Computed values

interstitial S at the (10 $\bar{6}$ $\bar{4}$ 1)/(8 $\bar{6}$ $\bar{2}$ $\bar{9}$) asymmetric grain boundary (70°) of hcp Ru, number 11 of 76 candidate sites, most stable first, ranked by a machine-learned force field, solute areal density 0.99 nm⁻² | RPBE (remark: not checked against measurements) | segregation energy from its most stable site in bulk Ru (negative if bound) -2.39 eV